Formula  Space group  System  Functional  Remark  Formation energy [eV]
monoclinic AsGa$_3$In$_2$P$_4$  Cm  $\mathrm{V_{In}}^{0}$ defect (next to 4 P), 30-atom cell, from the pure elements  WC  doubtful: it includes the strain energy of another functional's geometry  3.8
tetragonal ordered Hg$_{0.2}$Zn$_{0.8}$S  I$\bar{4}$  $\mathrm{Zn_{i}}^{0}$ defect, 40-atom cell, from the pure elements  DFT (PBEsol)  -  2.5
monoclinic ordered Sn$_{0.5}$Si$_{3.5}$C  Cm  $\mathrm{V_{Si}}^{0}$ defect (site 7 of 7), 30-atom cell, from the pure elements  TPSS  doubtful: it includes the strain energy of another functional's geometry  2.1
BaRh2Si9  P-1  neutral H interstitial, 48-atom cell, from the pure elements  DFT (r2SCAN)  -  0.6